Simulation summary

## AlCl3(ads) on (Al,Ni)-terminated NiAl(110) (Ni precoverage = 22.4 atoms/nm²), supercell area of 0.94 nm²
rev-vdW-DF2 results
remark: the surface itself rearranges; the program warned about an electronic state; the layer rearranges into a higher form than its reference, and a lower one may exist
nearest surface Ni distance from adsorbate Al: 2.50 Å
nearest surface Ni distance from adsorbate Cl: 2.17 Å
r_max(Al–Cl), adsorbate-internal bonds: 2.30 Å